Computed values

At the r2SCAN level, orthorhombic HfNb8B12 (hafnium niobium boride) (Immm) shows a small-sphere absorption in water over the 400–700 nm range of 13 μm²/μm³ and a small-sphere absorption in water over the 700–1350 nm range of 5.5 μm²/μm³.

At the r2SCAN+rVV10 level, orthorhombic ZrSnSe4 (zirconium tin selenide) (Pmn2_1) shows a small-sphere absorption in water over the 400–700 nm range of 10 μm²/μm³ and a small-sphere absorption in water over the 700–1350 nm range of 2.8 μm²/μm³.

At the r2SCAN level, monoclinic Mg5Cu4 intermetallic (C2/m) shows a small-sphere absorption in water over the 400–700 nm range of 12 μm²/μm³ and a small-sphere absorption in water over the 700–1350 nm range of 3.9 μm²/μm³.

At the r2SCAN level, monoclinic B3C2La2 (P2/m) shows a small-sphere absorption in water over the 400–700 nm range of 18 μm²/μm³ and a small-sphere absorption in water over the 700–1350 nm range of 7.9 μm²/μm³.

According to r2SCAN, tetragonal ScAu8 intermetallic (I4/mmm) has a small-sphere absorption in water over the 400–700 nm range of 20 μm²/μm³ and a small-sphere absorption in water over the 700–1350 nm range of 4.0 μm²/μm³.

According to r2SCAN, orthorhombic Pd3Ge2 (palladium germanide) (Cmcm) has a small-sphere absorption in water over the 400–700 nm range of 18 μm²/μm³ and a small-sphere absorption in water over the 700–1350 nm range of 5.0 μm²/μm³.

According to r2SCAN, tetragonal Hf4AuZn intermetallic (P4/mmm) has a small-sphere absorption in water over the 400–700 nm range of 12 μm²/μm³ and a small-sphere absorption in water over the 700–1350 nm range of 5.2 μm²/μm³.

According to r2SCAN, La2Rh4Ga3Al (P-4m2) has a small-sphere absorption in water over the 400–700 nm range of 16 μm²/μm³ and a small-sphere absorption in water over the 700–1350 nm range of 5.4 μm²/μm³.

According to r2SCAN, cubic CuCo5S8 (copper cobalt sulfide) (F-43m) has a small-sphere absorption in water over the 400–700 nm range of 14 μm²/μm³ and a small-sphere absorption in water over the 700–1350 nm range of 6.1 μm²/μm³.

According to r2SCAN, monoclinic LaCuH4 (lanthanum copper hydride) (P2_1/m) has a small-sphere absorption in water over the 400–700 nm range of 20 μm²/μm³ and a small-sphere absorption in water over the 700–1350 nm range of 4.9 μm²/μm³.

At the r2SCAN level, tetragonal HfZr2Co2 intermetallic (P4/mbm) shows a small-sphere absorption in water over the 400–700 nm range of 13 μm²/μm³ and a small-sphere absorption in water over the 700–1350 nm range of 3.5 μm²/μm³.

At the r2SCAN level, monoclinic CaAuScSe3 (calcium gold scandium selenide) (P2_1/m) shows a small-sphere absorption in water over the 400–700 nm range of 6.7 μm²/μm³ and a small-sphere absorption in water over the 700–1350 nm range of 1.8 μm²/μm³.